Computed values

r²SCAN run on gamma0-lithium magnesium orthosilicate finished: mean electron mass = 0.52 electron masses
r²SCAN run on Sc6Ru7Al16 (space group Fm-3m) finished: nearest neighbours (Ru–Al) = 2.51 Å, nearest neighbours (Sc–Al) = 2.93 Å
r²SCAN+U+rVV10 run on RbBiNiBr6 (space group P312) finished: net moment = 0.2 μB per atom
r²SCAN run on Y2Rh3IrGe4 (space group P-4m2), 193Ir Mössbauer spectrum finished: isomer shift against Ir metal (Ir) = -0.52 mm/s